According to B2GP-PLYP-D3(BJ)//ωB97X-D3(BJ), gaseous HfCl4(SMe2) (name: tetrachloro(dimethyl sulfide)hafnium) (remark: not checked against measurements) has a vertical ionization energy of 10.01 eV, an adiabatic ionization energy of 9.06 eV, a vertical electron affinity of 0.32 eV, an adiabatic electron affinity of 0.73 eV and an anion vertical detachment energy of 1.45 eV. According to ωB97X-D3(BJ), gaseous MoF2Cl2⁻ (quartet, anion of: dichlorodifluoromolybdenum) has a Hirshfeld charge on the Mo atom of 0.53 e, a Hirshfeld charge on each F atom of -0.33 e, a Hirshfeld charge on each Cl atom of -0.43 e, a Hirshfeld spin population on the Mo atom of 2.55, a Hirshfeld spin population on each F atom of 0.09 and a Hirshfeld spin population on each Cl atom of 0.13. According to LAK on r²SCAN geometries, an O atom (bonded to 3 Ga at 1.83 to 2.02 Å) in amorphous In-Ga-O with In:Ga = 1:2 (defect-free quenched configuration #2) (remark: such values missed their lab check; a learned potential made the glass) has a quadrupole coupling C_Q of ¹⁷O of -5.70 MHz. According to HSE06 on r²SCAN geometries, a Ga atom (neighbours O at 1.83, 1.85 and 1.86 Å; nearest metal Ga at 3.10 Å; 1.73 Å from the defect) with the most spin in its sphere at an O vacancy (charge +1; the missing O was bonded to 2 In and 1 Ga; nearest metals Ga at 1.7 Å, In at 2.1 Å, In at 2.4 Å, Ga at 3.4 Å and Zn at 3.5 Å) in non-crystalline In–Ga–Zn oxide with [In]:[Ga]:[Zn] = 3:1:2 (remark: not checked against measurements; a learned potential made the glass; this method's Ga and In couplings were 30 to 70% too small in two measured radicals; the isotropic part lacks core polarization; this form is never the stable one in HSE06) has an isotropic ⁶⁹Ga hyperfine coupling of 1746 MHz, a principal ⁶⁹Ga hyperfine value (smallest in size) of 1683 MHz, a principal ⁶⁹Ga hyperfine value (middle in size) of 1685 MHz and a principal ⁶⁹Ga hyperfine value (largest in size) of 1869 MHz. According to r²SCAN+rVV10, the reaction [C4H9S]* + ZrCl4 → Cl* + [C4H9S]ZrCl3* at a full inhibitor layer of butanethiol (bound by BuSH → C4H9S* + ½ H2; 5.6 per nm²), less one molecule per cell, on bare TiN(100) slab (1.78 nm² surface unit cell) (remark: not checked against measurements; other bonds change too; the reference layer relaxed to a lower form) has a reaction energy (from the separated reactants to the separated products) of 0.83 eV. According to r²SCAN with HSE06 band edges, the Na(i) defect in magnesium monoxide (remark: a lower state may be missing) has a highest stable charge of 1 e and a lowest stable charge of 0.00 e. According to r²SCAN molecular dynamics, the recoil ejection of SiF3 from the surface of Si(100)(2×1) with H–Si–Si–H dimers after taking up 2.5 × 10¹⁴ HF/cm² (SiF3 with 1 Si-Si bond to the surface given 4.07 eV of translational energy straight out along the normal, its Si starting 0.93 Å under the highest atom, single run in a 1.18 nm² cell at 0 K) has a greatest force pulling the SiF3 back of 2.01 eV/Å, a rise of the SiF3 at the greatest force of 1.10 Å, an angle of its flight from the normal (as the SiF3 comes clear) of 32 degrees, a kinetic energy of its lateral motion (as the SiF3 comes clear) of 0.12 eV, a kinetic energy of its rotation and vibration (as the SiF3 comes clear) of 0.15 eV and a kinetic energy of the slab (as the SiF3 comes clear) of 0.52 eV. According to rev-vdW-DF2, atomic Al adlayer on Rh(211) (1.07 nm² surface supercell) (remark: not checked against measurements; lies above a mixture of thinner and denser layers in rev-vdW-DF2) has a mean formation energy per adsorbate (9.4 per nm², against Al(s)) of -1.74 eV, a mean formation energy per adsorbate (12.2 per nm², against Al(s)) of -1.53 eV and a mean formation energy per adsorbate (13.1 per nm², against Al(s)) of -1.42 eV.